Ga2AlPSe3 (Cm, #8) by TM → E_f -0.59 eV atom⁻¹
Cd4SSe2Te (P-4m2) by r²SCAN → E_f -0.70 eV atom⁻¹
Pt6NiBi (P4/mmm) by AM05 (remark: doubtful: it includes the strain energy of another functional's geometry) → E_f -0.01 eV atom⁻¹
Hf8Si (I4/mmm, #139) by mBEEF → E_f -0.10 eV atom⁻¹
Ir2Co2RhAl5 (C2/m, #12) by PET-OMat-S (machine-learned potential) → E_f -0.83 eV atom⁻¹
Sn2BiGaSe2S3 (Cm) by PBEsol → E_f -0.41 eV atom⁻¹
Pt3BiSb2 (Cmcm, #63) by HSE06 → E_f -0.49 eV atom⁻¹
Zn4SSe2Te (R3m) by HSE06 (remark: doubtful: it includes the strain energy of another functional's geometry) → E_f -0.78 eV atom⁻¹
LaPtGaSi (Cmcm, #63) by optB88-vdW → E_f -0.94 eV atom⁻¹
Cd4S3Se (Pmm2, #25) by rev-vdW-DF2 → E_f -0.47 eV atom⁻¹
AgC2Se2O6F6 (P-1, #2) by r2SCAN+D3(BJ) → E_f -0.97 eV atom⁻¹
Sn3HfO8 (C222, #21) by PBEsol → E_f -2.12 eV atom⁻¹